Simulation summary

Ca2Mg4Se3S3 [P2/m], superlattice with 1/1 periodicity | hybrid DFT (HSE06) | calculated band gap Eg 3.56 eV